Calculated properties

| Crystal | Theory | Remark | Thermochemical threshold at 0 K [eV] |
|---|---|---|---|
| reaction SbOCl3(g) + e⁻ → SbOCl2(g) + Cl⁻(g) | B2GP-PLYP-D3(BJ)//ωB97X-D3(BJ) | not checked against measurements | -0.76 |
| gas-phase dissociative electron attachment e⁻ + MoCp(CO)2 → Mo(CO)2⁻ + Cp | B2GP-PLYP-D3(BJ)//ωB97X-D3(BJ) | not checked against measurements | 3.27 |